Computed values

## PtPdIn4 (P4/mmm)
TM results
electronic density of states near the Fermi level (within about 0.2 eV): 0.397 states/eV per atom

## tetragonal SrNi₂P₂ (I4/mmm, #139)
DFT (PBEsol) results
electronic density of states near the Fermi level (within about 0.2 eV): 0.630 states/eV per atom